optPBE-vdW predicts that a neutral Sr vacancy defect (next to 3 Ba, 7 Ca and 2 Sr) in Ba2Sr3Ca4 [C2/m, No. 12] (calculated in a cell of 36 atoms) has an average DOS within approximately ±0.4 eV of the Fermi level of 1.482 states/eV per atom. r2SCAN predicts that a neutral Ti-on-Ir antisite (8-fold site) in MgTi2FeIr2Ga2 [P-4m2] (32-atom cell) has an average DOS within approximately ±0.4 eV of the Fermi level of 0.576 states/eV per atom, a degree of spin polarisation around E_F of -1.21 %, a net μ_spin per cell of 8.339 μB and a maximum spin magnetic moment on a single atom of 2.046 μB. BEEF-vdW gives a neutral Rh vacancy defect in RhPt2B [Pmmn, No. 59] (calculated in a cell of 32 atoms) an average DOS within approximately ±0.4 eV of the Fermi level of 0.676 states/eV per atom. PBEsol predicts that a neutral Ca-on-La antisite defect in CaLa4Se5 [I4/m, No. 87] (calculated in a cell of 30 atoms) has an average DOS within approximately ±0.4 eV of the Fermi level of 0.476 states/eV per atom. HISS gives Y6PtIn2 [P-62m] an average DOS within approximately ±0.4 eV of the Fermi level of 0.919 states/eV per atom. PBEsol predicts that a neutral Al vacancy in PdAl4Si [I41/amd] (48-atom cell) has an average DOS within approximately ±0.4 eV of the Fermi level of 0.287 states/eV per atom. LAK gives La3Y3PSb5 [P1, No. 1] an average DOS within approximately ±0.4 eV of the Fermi level of 0.122 states/eV per atom. r2SCAN gives an Al atom occupying a Mg lattice site in CaMgCu [Pbcm, No. 57] (1 out of 8) an average DOS within approximately ±0.4 eV of the Fermi level of 0.479 states/eV per atom. r²SCAN+rVV10 gives a Ni atom occupying a Zn lattice site in ZnC [P63/mmc, No. 194] (25% Ni substitution) an average DOS within approximately ±0.4 eV of the Fermi level of 0.294 states/eV per atom. vdW-DF3-opt1 gives a TiCu4(100) slab [Pnma, No. 62] (8.9 Å thin film) an average DOS within approximately ±0.4 eV of the Fermi level of 0.595 states/eV per atom. r2SCAN predicts that S substituting for O (site 2 of 2) in Ba2CaRuO6 [I4/m] (1 in 18) (remark: not the ground state) has an average DOS within approximately ±0.4 eV of the Fermi level of 0.327 states/eV per atom, a degree of spin polarisation around E_F of 88.10 %, a net μ_spin per cell of 6 μB and a maximum spin magnetic moment on a single atom of 1.270 μB. PBEsol gives a Mn atom occupying a Cu lattice site (next to 2 Al, 6 Cu, 2 Ni and 2 Pt) in Pt2Ni2Cu5Al [C2, No. 5] (1 out of 15) an average DOS within approximately ±0.4 eV of the Fermi level of 0.586 states/eV per atom, a degree of spin polarisation around E_F of -6.00 %, a net μ_spin per cell of 4.071 μB and a maximum spin magnetic moment on a single atom of 3.358 μB.